Simulation summary

[r2SCAN+rVV10 shifted to the HSE06 gap] C₄H₃NO₄S₄ [P2₁/c]: refractive index at 589 nm (at 39° from c) = 1.81, refractive index at 589 nm (at 34° from a) = 2.60, refractive index at 589 nm (along b) = 2.70
[r2SCAN+U shifted to the HSE06 gap] Ca2MnHfO6 [P21/c]: refractive index at 589 nm (at 18° from c) = 2.27, refractive index at 589 nm (at 16° from a) = 2.27, refractive index at 589 nm (along b) = 2.28
[r2SCAN+rVV10 shifted to the HSE06 gap] Br1 Dy1 H2 [R3̄m]: refractive index at 589 nm (across c) = 2.50, refractive index at 589 nm (along c) = 2.24
[r2SCAN+rVV10 shifted to the HSE06 gap] Br2 Cl4 Ta1 Tl2 [C2/m]: refractive index at 589 nm (at 12° from a) = 2.04, refractive index at 589 nm (at 23° from c) = 2.13, refractive index at 589 nm (along b) = 2.13
[r2SCAN+rVV10 shifted to the HSE06 gap] As2 K2 Sn1 [Ibam]: refractive index at 589 nm (along a) = 2.94, refractive index at 589 nm (along b) = 3.09, refractive index at 589 nm (along c) = 3.28
[r2SCAN+U+rVV10 shifted to the HSE06 gap] Fe2 I8 K1 Rb1 [C2/m]: refractive index at 589 nm (along c) = 2.29, refractive index at 589 nm (along b) = 2.30, refractive index at 589 nm (perpendicular to the bc plane) = 2.40
[r2SCAN+U shifted to the HSE06 gap] Li4GaCr3O8 [P2/m]: refractive index at 589 nm (perpendicular to the ab plane) = 1.91, refractive index at 589 nm (along b) = 2.04, refractive index at 589 nm (along a) = 2.04
[r2SCAN shifted to the HSE06 gap] K4ZrO4 [P-1]: refractive index at 589 nm (at 22° from b) = 1.67, refractive index at 589 nm (at 37° from c) = 1.68, refractive index at 589 nm (at 30° from a) = 1.69
[r2SCAN+rVV10 shifted to the HSE06 gap] I6 Sb1 Sr1 Tl1 [P312]: refractive index at 589 nm (across c) = 2.57, refractive index at 589 nm (along c) = 2.58
[r2SCAN+rVV10 shifted to the HSE06 gap] C₁₂H₁₆BrFN₂Pd [P1̄]: refractive index at 589 nm (at 46° from a) = 1.60, refractive index at 589 nm (at 48° from c) = 1.88, refractive index at 589 nm (at 27° from b) = 1.91
[r2SCAN shifted to the HSE06 gap + SOC] Ag1 Te2 Y1 [R3̄m]: refractive index at 589 nm (across c) = 2.83, refractive index at 589 nm (along c) = 3.09
[r2SCAN+rVV10 shifted to the HSE06 gap] C20 F14 S2 [C2/m]: refractive index at 589 nm (along b) = 1.52, refractive index at 589 nm (at 5° from a) = 2.15, refractive index at 589 nm (nearly perpendicular to the ab plane) = 2.37